Simulation summary

When NbHfCa2Se6 (P4/mmm, No. 123) is calculated with r²SCAN, the ΔEf is -1.25 eV per atom. When Sn2W2S5Se3 (P3m1, No. 156) is calculated with rev-vdW-DF2, the ΔEf is -0.38 eV per atom. When a sheet of BiOCl is calculated with GGA-PBEsol, the ΔEf is -1.32 eV per atom. We ran HSE on NiCo8Ru2 (C2/m, No. 12) (remark: doubtful: it includes the strain energy of another functional's geometry) and found that its ΔEf is -0.08 eV per atom.